{"compound": "monoclinic KAgO2", "space_group": "#14", "method": "DFT (PBEsol)", "average bond length from Ag to its 4 closest atoms [Å]": 2.021}
{"compound": "monoclinic CuAg2TeS3I", "space_group": "#8", "method": "DFT (PBE)", "average bond length from Ag to its 4 closest atoms [Å]": 2.685}